ordered Mg₀.₅Hg₀.₅O (R3̄m) was studied in NEVPT2, where its position of the ³T_2(³F) band of Ni²⁺ equals 1.068 eV, its position of the ³A_2(³F) → ³T_1(³F) band of Ni²⁺ equals 1.80 eV and its Ni²⁺ ³T_1(P) band position equals 3.40 eV.